Computed values

Within ωB97M-V//ωB97X-D3(BJ), the gas-phase electron-impact dissociative ionization MoCl3 + e⁻ → Cl⁺ + MoCl2 + 2e⁻ (remark: not checked against measurements) is found to have a thermochemical threshold energy at 0 K of 16.92 eV.
Rh on Si's site in Si2ON2 [Cmc21] was studied in r2SCAN (remark: this charge state isn't settled), where its Bader charge of the Rh atom (defect charge -1) equals 1.11 e and its Bader charge of the Rh atom (defect charge -2) equals 0.81 e.
InP (F-43m) with Te on 3.12% of the P sites (6.1×10²⁰ cm⁻³) (periodic array of neutral dopants, at the undoped r2SCAN+rVV10 lattice, no spin-orbit coupling) was studied in HSE06 on r2SCAN geometries (remark: not checked against measurements; the sampled k-points may miss some valleys), where its Fermi level above the conduction band edge equals 0.983 eV.
vacant N site near the junction of Si3N4 with the (111) surface of Si (layer: amorphous Si3N4, distance from interface 2: 2.2 Å, bonded atoms: 3 Si) was studied in HISS (remark: one site in one model; the same calculation in HSE06 missed its lab check), where its transition level above valence band of Si (+1/-1) equals 0.48 eV.